First-principles data

Crystal  Symmetry  Case  Functional  Calculated smallest direct gap [eV]
K2RuO2Cl4  I4/mmm, tetragonal  -  DD-RSH-CAM  5.133
AlBiCl6  P312, trigonal  -  r2SCAN+D3(BJ)  4.020
Zn2GeSiP4  I-4  on the lattice of Zn2GeSiAs4  r2SCAN meta-GGA  1.453
Sr4GeTe5  I4/mmm, tetragonal  -  sX-LDA  1.475